Ti₃Ru₂Cu (P4/mmm), (1 0 1) surface, film 8.7 angstroms in thickness; WC; calculated E_g: 0.0 eV
KLi₂Sb (Pmmn), (1 0 0) surface, film 14.2 angstroms in thickness; WC; ionization energy: 3.8 eV
Ni₂InO₄ (I4₁/amd), H_O, substitution level 1/16; r²SCAN-L; density of electronic states g(E) within roughly 0.4 eV on either side of the Fermi level: 0.320 states/eV per atom; degree of spin polarisation around E_F: 97.65 %; net magnetic moment of the simulation cell (spin only): 13 Bohr magnetons; largest local magnetic moment (spin contribution): 1.394 Bohr magnetons
La₃CuAl₃Si₂ (P-62m); DFT (PBEsol); cell volume per atom: 21 Å³ per atom
SrAu₂Sn₂ (P2₁/m), (0 1 0) surface, film 6.9 angstroms in thickness; r2SCAN meta-GGA; work function Φ: 3.9 eV
BaMgBiF (P4/nmm); PBEsol+D3; m_e*: 0.33 m_e
MgAu₆Zn₅ (Immm), (0 0 1) surface, film 19.7 angstroms in thickness; BEEF-vdW; work function Φ: 5.0 eV
K₂PtAs₂ (C2/c), neutral V_As, supercell size: 30 atoms; DFT (PBEsol); calculated energy of the lowest unoccupied state relative to the highest occupied state: 0.000 eV
In₅Al₂P₇ (P1), Ge_In (site 2 of 5), substitution level 1/10; DFT-LDA (remark: doubtful: it includes the strain energy of another functional's geometry); substitution energy: 1.1 eV
Pd₂P (Cmc2₁), (1 1 0) surface, film 7.9 angstroms in thickness; BEEF-vdW; density of electronic states g(E) within roughly 0.2 eV on either side of the Fermi level: 0.518 states/eV per atom
Y₄AgIn (P4/mmm); OFR2; density of electronic states g(E) within roughly 0.2 eV on either side of the Fermi level: 1.316 states/eV per atom
Pd3Te2 (Cmcm), Cd substituting for Pd (9-fold site), 5.56% Cd; TM; density of electronic states g(E) within roughly 0.4 eV on either side of the Fermi level: 0.527 states/eV per atom
MnAu₃ (P6₃/mmc), (0001) surface, film 11.7 angstroms in thickness; rev-vdW-DF2 (remark: not the ground state); density of electronic states g(E) within roughly 0.2 eV on either side of the Fermi level: 0.472 states/eV per atom; largest local magnetic moment (spin contribution): 4.076 Bohr magnetons
SrAu₂ZnSn (I-4m2); DFT (PBEsol); density of electronic states g(E) within roughly 0.2 eV on either side of the Fermi level: 0.502 states/eV per atom; polycrystalline shear modulus in the Voigt-Reuss-Hill approximation: 16.19 GPa; Young's modulus E in the Hill approximation: 45.21 GPa; elastic stiffness coefficient c11: 87.44 GPa; elastic stiffness coefficient c12: 53.25 GPa; elastic stiffness coefficient c13: 74.38 GPa
ordered TiIn₀.₈Al₀.₂ (P4/mmm), (1 0 1) surface, film 5.8 angstroms in thickness; PET-OMAD-S (machine-learned potential); surface energy per unit area: 1.7 J/m²
Mg3Pd4Al2 (P-3m1); r²SCAN+SOC; density of electronic states g(E) within roughly 0.4 eV on either side of the Fermi level: 0.358 states/eV per atom
V5MnSi2 (P-4m2), neutral V-on-Mn antisite, 32-atom cell, from the pure elements; DFT-LDA (remark: doubtful: it includes the strain energy of another functional's geometry); E_form: 0.4 eV
Ru7Rh5 (P3m1); DFT-LDA; density of electronic states g(E) within roughly 0.4 eV on either side of the Fermi level: 1.039 states/eV per atom
LaScGa₂ (Fm-3m), neutral V_Ga, 32-atom simulation cell, with respect to the elemental phases; r²SCAN+D3(BJ)+SOC (remark: doubtful: it includes the strain energy of another functional's geometry); E_form: 1.5 eV
BaVS₃, (110) surface slab, with a thickness of about 11 Å; DFT (PBEsol); density of electronic states g(E) within roughly 0.2 eV on either side of the Fermi level: 0.645 states/eV per atom; degree of spin polarisation around E_F: 69.31 %; largest local magnetic moment (spin contribution): 0.663 Bohr magnetons
Rb₃IrO₄ (I4/mmm), Rh_Ir, substitution level 1/4; HSEsol; calculated energy of the lowest unoccupied state relative to the highest occupied state: 1.048 eV; net magnetic moment of the simulation cell (spin only): 8 Bohr magnetons; largest local magnetic moment (spin contribution): 0.835 Bohr magnetons
Y₃CuGeS₇ (P6₃), As_S (site 3 of 3), substitution level 1/14; DFT (PBEsol) (remark: doubtful); net magnetic moment of the simulation cell (spin only): 0.331 Bohr magnetons; largest local magnetic moment (spin contribution): 0.070 Bohr magnetons
MgHfZr₆ (P4/mmm), neutral Mg_Zr (next to 4 Hf and 8 Zr), supercell size: 32 atoms; r²SCAN+D3(BJ)+SOC; density of electronic states g(E) within roughly 0.4 eV on either side of the Fermi level: 1.115 states/eV per atom
TiW (Cmme), (010) surface, 9.1 Å film; DFT-LDA; density of electronic states g(E) within roughly 0.2 eV on either side of the Fermi level: 1.466 states/eV per atom